DFT results

Crystal	Symmetry	Case	Theory	Remark	Result
trisilylamine adsorbed on bare β-Ga2O3(010)	-	coverage 0.73 per nm², reacted: split into Si3NH8 (on Ga and O) and H (on Ga), 1 Si-H bond opened	rev-vdW-DF2//r²SCAN+rVV10	not checked against measurements; the surface is metastable, as it has a lower form; other products may be lower	reactive adsorption energy E_ads vs. gas-phase adsorbate (more negative = stronger binding) -3.22 eV
In-Ga-Zn oxide (amorphous, 2:1:3 metal atomic ratio)	-	O atom (neighbours Zn at 2.06 Å (which has 4 O), In at 2.20 Å (5 O), In at 2.24 Å (5 O), In at 2.53 Å (6 O), In at 2.54 Å (6 O); 2.89 Å from the defect) at an O vacancy holding one H (charge 0; as H on metal; the missing O was bonded to 2 In, 1 Ga and 1 Zn; nearest metals In at 1.7 Å, In at 1.8 Å, Ga at 2.5 Å, Zn at 2.6 Å and Zn at 3.2 Å)	HSE06 on r²SCAN geometries	not checked against measurements; a learned potential made the glass; this form is never the stable one in HSE06	isotropic component of the ¹⁷O hyperfine tensor -30.6 MHz; ¹⁷O hyperfine principal value (smallest in magnitude) -20.2 MHz; intermediate-magnitude principal value of the ¹⁷O hyperfine tensor -20.3 MHz; principal ¹⁷O hyperfine coupling constant of largest magnitude -51.3 MHz
diamond cubic Si	Fd-3m	Ga on Si's site next to interstitial C, net spin 0 μB at charge +1 and 1 μB at charge 0, in a metastable form at charge +1	DD-r²SCAN + one-dimensional multiphonon theory with HSE06 coupling	one charge would lose its carrier to a band; such values missed their lab check badly, and real capture can be far faster	σp (direct multiphonon, 300 K, q = 0) 5.3e-18 cm²
the reaction Zn(C2H5)* + MoO2Br2* → Zn(C2H5)Br* + MoO2Br* on Mo(110)	-	-	RPBE//rev-vdW-DF2	only an estimate, as no saddle converged; a reactant or product has no intact minimum	energy barrier measured from the isolated adsorbed reactants 1.05 eV
amorphous In-Ga-Zn oxide (In:Ga:Zn = 1:2:1)	-	O atom (bonded to 2 In and 1 Ga; 3.69 Å from the defect) at an O vacancy holding one H (charge -1; as H on metal; the missing O was bonded to 2 In and 1 Ga; nearest metals Ga at 1.6 Å, In at 1.9 Å, In at 2.3 Å, In at 3.2 Å and Zn at 3.3 Å)	HSE06 on r²SCAN geometries	such values missed their lab check; a learned potential made the glass; metals trap two of the electrons, and in HSE06 such forms are almost never as stable as charge +1	¹⁷O quadrupole coupling C_Q (eQV_zz/h) 5.01 MHz
a free-standing (010) film of 6 cation layers cut from non-polar orthorhombic (Pbcn) HfO2	-	indexed on a 4.9 × 5.7 × 5.2 Å cell, bare	one-shot HSE06 on r²SCAN+rVV10 orbitals and geometries	this method missed its lab check; the k-mesh can miss a band edge	depth of the bulk valence band maximum below the average of the two surface vacuum levels 8.58 eV
Pd adatom on the Fe2P-type Pd2Si(0001) surface with mixed Pd/Si termination	-	unreconstructed surface, lowest-energy termination	DFT-PBEsol	not checked against measurements; the crystal distorts easily, so it may depend on the cell	effective formation energy E_f,eff at T = 300 °C, referenced to the stoichiometric bulk 0.67 eV
rhombohedral GaInZnO4	No. 160	Ta substituting for In	DD-RSH-CAM + a hydrogenic model with r²SCAN's band mass	spin-orbit coupling matters here, and is left out; less sure for a partly filled d or f shell; the host's gap may be too wide	charge-state transition level (2+/+) referenced to the VBM 4.36 eV; charge-state transition level (2+/+) under the CBM 0.11 eV; charge-state transition level (+/0) referenced to the VBM 4.44 eV; charge-state transition level (+/0) under the CBM 0.03 eV
surface-bound P atom on a slab of RhAl(110) with Al and Rh in the top layer	-	1.3 P atoms per nm², energetically preferred site	BEEF-vdW on rescaled rev-vdW-DF2 geometries	the same calculation in rev-vdW-DF2 missed its lab check on pure metals	reaction energy ΔE of PH3(g) → P(ads) + 3/2 H2(g) (ΔE < 0 exothermic) -0.71 eV
(2×2)-O_fcc/Ir(111) at θ_O = 0.25	-	surface Ir atom (bonded to O and 9 Ir, and to O of the adsorbate; 1.1 Å below the adsorbate-free surface's top heavy atom; one of 2 alike) beside intact adsorbed O2, surface coverage 0.98 nm⁻²	r²SCAN on r²SCAN+rVV10 geometries	-	Bader effective charge of iridium in the ground state 0.41 e; Bader atomic charge q(Ir) in the core-hole final state, hole charge counted 0.23 e
formation of Al(CH3CH(CH2)CH3)F* and F* from Al(CH3CH(CH2)CH3)F2* on the Al3Ta(110) surface terminated by aluminum	-	-	harmonic transition-state theory on rev-vdW-DF2	this method missed its lab check on barriers	base-10 logarithm of the forward reaction rate constant in s⁻¹ at 200 °C 5.3; base-10 logarithm of the forward reaction rate constant in s⁻¹ at 300 °C 6.7; base-10 logarithm of the forward reaction rate constant in s⁻¹ at 400 °C 7.7; log10 of the reverse rate constant in s⁻¹ at 300 °C, per site at unit coverages 12.4; log10 of the reactive sticking coefficient at 300 °C 0.0
wurtzite-type Al0.75Sc0.25N with magnesium substituted on 4.17% and hafnium on 4.17% of the cation sites	-	zero stress, one Al32Sc12Hf2Mg2N48 special quasirandom structure (SQS)	r²SCAN+rVV10	-	stiffened longitudinal acoustic velocity along c 8.60 km/s
α-quartz SiO2	-	Fe at an interstitial site, lowest-energy structure taken separately for each charge	DD-r²SCAN	the supercell may bias an open shell's anisotropy; not checked against measurements	lowest diagonal component of the elastic dipole tensor in its principal axes, for charge state +1 and a Fermi level at the valence band edge (positive if it swells the crystal) 1.5 eV; intermediate principal value of the elastic dipole tensor (positive = expansive) for charge state +1, Fermi level at the VBM 1.7 eV; maximum eigenvalue of the elastic dipole tensor Pij for q = +1 and EF = E_VBM (positive = expansive) 5.0 eV
CH2CO(ads) → CHCO(ads) + H(ads) on the Ru(10-11) surface	-	-	harmonic transition-state theory on rev-vdW-DF2	this method missed its lab check on barriers	base-10 logarithm of the forward reaction rate constant in s⁻¹ at 200 °C 9.1; base-10 logarithm of the forward reaction rate constant in s⁻¹ at 300 °C 9.8; base-10 logarithm of the forward reaction rate constant in s⁻¹ at 400 °C 10.3; log10 of the reverse rate constant in s⁻¹ at 300 °C, per site at unit coverages 6.2; log10 of the reactive sticking coefficient at 300 °C 0.0
AlN(10-10), with one F on each top Al and one H on each top N, after replacing 1.1 N per nm² by 3 F each	-	reaction N(surface) + 3/2 F2(g) → 3 F(surface) + 1/2 N2(g), 0.93 nm² cell	r²SCAN+rVV10	not checked against measurements; a rebuilt layer, which a real surface needn't reach	average reaction energy from zero to this coverage -9.77 eV
[Ga(C2H6O7P2)(H2O)4]⁺(aq)	-	octahedral, singlet, ligand bound by 2 phosphoryl O, protonated at alcohol O and phosphoryl O ×2; ligand, in any protonation state: 1-hydroxyethane-1,1-diphosphonate	B3LYP-D4/C-PCM with no outer waters	-	O–H bond length of the H with the most positive partial charge 0.973 Å; zero-point energy 550.1 kJ mol⁻¹; coordination number of Ga 6
wurtzite AlN with B on 16.7% of the cation sites	-	(0001) film at +2% biaxial strain, one quasi-random Al40B8N48 cell	r²SCAN+rVV10	-	Bader charge of Al (average) 2.50 e; Bader charge of B (average) 2.17 e; Bader charge of N (average) -2.44 e
splitting of chemisorbed SiH3N(CH3)2 into adsorbed SiH2N(CH3)2 and a hydrogen adatom on Si-terminated CoSi2(111)	-	-	r²SCAN+rVV10//rev-vdW-DF2	not checked against measurements	reaction energy with each species adsorbed separately -1.39 eV
elementary step Co(PF3)2* → Co(PF3)* + PF3* on CoAl(110) with mixed Al/Co termination	-	-	r²SCAN+rVV10//rev-vdW-DF2	the same calculation in rev-vdW-DF2 missed its lab check; the energy of spin polarization is rev-vdW-DF2's; may be too high, as its change with spin is borrowed; an earlier saddle may be higher; the saddle is mainly another motion than the bond's breaking; the slab's lower magnetic state isn't used	forward barrier Ea,fwd, referenced to the adsorbed reactant 0.17 eV
anatase-type TiO2 containing 2 interstitial H and 1 Ti-site Sr for every 16 formula units	-	relaxed to zero stress, lowest-energy configuration sampled	DFT (LDA)	the same calculation in r2SCAN+rVV10 missed its lab check; the rutile cell can't hold a distortion that may lower it; these methods wrongly put other TiO2 phases below rutile	relative energy (rutile = 0) -40.6 meV per formula unit
amorphous H12Si108 (a-Si:H, 10 at.% H)	-	reaction Si-Si + H2 → Si-H + H-Si of one molecule with one Si-Si bond, at one representative 2.33 Å bond, attacked Si coordinated to 4 Si, leaving Si coordinated to 4 Si at 89°, 111° and 134° to that bond	r²SCAN+rVV10	this method missed its lab check on reaction energies; a learned potential made the glass; some cells of the glass have a lower form	ΔG_rxn (25 °C, each gas at 1 bar) 1.38 eV; ΔG_rxn (400 °C, each gas at 1 bar) 1.86 eV; ΔG_rxn (900 °C, each gas at 1 bar) 2.49 eV
amorphous Al2O3 with 7.2 OH per nm²	-	reaction O-H* + MoCl5 → O-MoCl4* + HCl at a full inhibitor layer of trichloro(propyl)silane (bound by Si(nPr)Cl3 + H* → SiC3H7Cl2* + HCl; 2.7 per nm²), less one molecule per cell,, 1.11 nm² cell	r²SCAN+rVV10	one patch of a glass that a learned potential made; the slab has a lower form	reacting H···Cl separation at the transition state 1.49 Å; reacting Mo···O separation at the transition state 1.92 Å; reacting O···H separation at the transition state 1.27 Å; reacting Mo···Cl separation at the transition state 2.72 Å
arsenic dangling bond backed by two gallium atoms in the vicinity of the interface of Al2O3 with arsenic-terminated GaAs(001)	-	0.7 Å into the GaAs from interface 1, the upper As-terminated (001) face of GaAs against Al2O3, total charge 0, reaction: among the atoms of As• + HF, a step that breaks As-As, O-Al and F-H and forms As-H, As-As and Al-F	DFT (r2SCAN)	one path at one site in one model; may include a change elsewhere in the stack; the start was held apart, and is no minimum; not checked against measurements	formation energy of the initial state from the neutral dangling bond and gas-phase HF -0.28 eV
O vacancy near the interface of a Hf0.5Zr0.5O2 and SiO2 bilayer on Si(001), Hf0.5Zr0.5O2 outermost	-	1.7 Å into the amorphous SiO2 from interface 3, the second interface of SiO2 with Hf0.5Zr0.5O2, at a site bonded to 2 Si, Fermi level at the VBM of Si, against O2 molecules	DFT (r2SCAN)	one site in one model; not checked against measurements	defect formation energy in charge state +1 7.13 eV; defect formation energy in charge state 0 5.92 eV